Calculations on Ag2Pd5Si3 in Pm with DFT (r2SCAN) yield a magnetization M of 0.00 μ_B/atom. With derived from diffusion Monte Carlo on cohesion (with LDA's fixed nodes) and from the RPA on formation and cohesion (on r2SCAN's orbitals), we obtain for magnesium acetylide (MgC2) in P4_2/mnm a RPA underestimate of E_coh of 0.32 eV per atom. With hybrid DFT (HSE06), we obtain for Ag2SiO3 in P212121 a computed electronic band gap of 2.01 eV. With DFT (PBEsol), we obtain for Fe16Nb15Sb16 in I-43m (remark: the magnetic order is undecided) a maximum on-site magnetic moment of 0.46 μ_B, a magnetisation μ_0M of 0.00 T, a magnitude of the spin polarization at the Fermi level of 0.00 % and an energy of the lowest non-ferromagnetic order relative to the ferromagnetic state of -1 meV per magnetic atom.